{"compound": "Si: the Si(001) surface with 1 P and 2 H added, and 2 Si removed, structure 18ebb6", "method": "PBEsol", "energy relative to the initial configuration [eV]": 0.30}